First-principles data

1. Si(001)-2×1 with all other surface sites capped by H, band of the Si-B stretch of BH2 bonded to Ge and Si (mixed with the skeletal bend at Ge bonded to B and two Si; motion of the slab's own bonds; one mode per cell) at the reacting site after the step BH3(g) → BH2* + H* (at the two atoms of one dimer (bare Si and bare Ge)), simulation cell of 2.4 nm²: GGA-PBEsol (remark: not checked against measurements; the product may have lower forms) infrared intensity per cell for polarization perpendicular to the surface 1.7 km/mol